PdCoMgO3 (space group #12) | r2SCAN+U | density 5.90 g/cc | E_hull (compound itself excluded from the hull) 243 meV atom⁻¹ | density of states at the Fermi level 0.20 per eV per atom